With r2SCAN, we obtain for Pb3Au2Hg2Sb4 [P-3m1, no. 164] (remark: doubtful: the average over energy may be far from the value at the Fermi level itself, and can even change the other way) an electronic DOS in a window of about ±0.4 eV centered on the Fermi energy of 0.328 states/eV per atom.

Calculations on Mg3HfCo8 [P3m1, no. 156] with PBEsol yield an electronic DOS in a window of about ±0.4 eV centered on the Fermi energy of 1.143 states/eV per atom, an electron spin polarization in an energy window around EF of -42.84 % and a maximum spin magnetic moment on a single atom of 1.296 Bohr magnetons.

With MS-B86bl, we obtain for Ba2Ir2Al7Cd [P2/m, no. 10] an electronic DOS in a window of about ±0.4 eV centered on the Fermi energy of 0.420 states/eV per atom.

Calculations on CoPdAu2In [P3m1, no. 156] with HSE06 yield an electronic DOS in a window of about ±0.4 eV centered on the Fermi energy of 0.363 states/eV per atom and a maximum spin magnetic moment on a single atom of 2.145 Bohr magnetons.

Calculations on Ta2MnPt9 [P4/mmm] with rSCAN yield an electronic DOS in a window of about ±0.4 eV centered on the Fermi energy of 0.341 states/eV per atom, an electron spin polarization in an energy window around EF of -1.38 % and a maximum spin magnetic moment on a single atom of 4.259 Bohr magnetons.

Measurements on unstrained CrPt (CuAu (L1_0) type, P4/mmm) find an ordered moment of 2.24 μB (for Cr, 298 K, neutron diffraction). Calculations on CrPt [P4/mmm, no. 123] (-3% [001] uniaxial strain, lateral dimensions fixed) with LDA yield an electronic DOS in a window of about ±0.4 eV centered on the Fermi energy of 1.051 states/eV per atom and a maximum spin magnetic moment on a single atom of 1.490 Bohr magnetons.

With r2SCAN, we obtain for Lu6TaO12 [R-3] (on the lattice of Sc6TaO12) an electronic DOS in a window of about ±0.4 eV centered on the Fermi energy of 0.403 states/eV per atom.

With PBEsol, we obtain for nickel monosilicide [C2, no. 5] an electronic DOS in a window of about ±0.4 eV centered on the Fermi energy of 0.409 states/eV per atom and a configurational energy (Pmmn ordering taken as zero) of 180.3 meV atom⁻¹.

With HSE06, we obtain for Cu3AgPb2Te6 [P1] (+3% uniaxial strain along [001]) an electronic DOS in a window of about ±0.4 eV centered on the Fermi energy of 0.207 states/eV per atom, an elastic strain energy of 4.257 meV atom⁻¹ and a longitudinal stress in uniaxial tension (+) or compression (−) of 1.466 GPa.

With r2SCAN, we obtain for Ti5Ru6 [Immm, no. 71] an electronic DOS in a window of about ±0.4 eV centered on the Fermi energy of 0.656 states/eV per atom.

With PBEsol, we obtain for W2MnPtNi2 [P4mm, no. 99] (+1.6% biaxial strain parallel to (100)) an electronic DOS in a window of about ±0.4 eV centered on the Fermi energy of 0.920 states/eV per atom, a maximum spin magnetic moment on a single atom of 2.793 Bohr magnetons, an elastic strain energy of 10.05 meV atom⁻¹ and an average in-plane stress (tensile positive) of 7.553 GPa.

Calculations on Nb2PtAl3 [P6_3/mmc, no. 194] with HSE06 yield an electronic DOS in a window of about ±0.4 eV centered on the Fermi energy of 0.275 states/eV per atom.